Computed values

Crystal & Space group & Theory & Result \\
\hline
La2FeC & Immm & r²SCAN+rVV10 & field gradient Vzz (La) 13.2 ×10²¹ V/m²; field gradient's asymmetry (La) 1; quadrupole coupling size (La) 65.6 MHz; highest NQR line (La) 12.6 MHz; field gradient Vzz (Fe) -12.0 ×10²¹ V/m²; field gradient's asymmetry (Fe) 0.05 \\
orthorhombic Y2Pd2Al intermetallic & Immm, No. 71 & DFT (r2SCAN) & field gradient Vzz (Al) 1.61 ×10²¹ V/m²; field gradient's asymmetry (Al) 0.91; quadrupole coupling size (Al) 5.69 MHz; highest NQR line (Al) 1.53 MHz \\
monoclinic FrNH2 & P21/m, No. 11 & DFT (r2SCAN) & field gradient Vzz (Fr) -6.41 ×10²¹ V/m²; field gradient's asymmetry (Fr) 0.32; field gradient Vzz (N) -7.50 ×10²¹ V/m²; field gradient's asymmetry (N) 0.78; quadrupole coupling size (N) 3.71 MHz; highest NQR line (N) 3.50 MHz \\
monoclinic CsMnTe2 (cesium manganese telluride) & C2/m, No. 12 & r²SCAN+rVV10 & field gradient Vzz (Cs) 8.11 ×10²¹ V/m²; field gradient's asymmetry (Cs) 0.16; quadrupole coupling size (Cs) 0.673 MHz; highest NQR line (Cs) 0.144 MHz; field gradient Vzz (Mn) 1.12 ×10²¹ V/m²; field gradient's asymmetry (Mn) 0.46 \\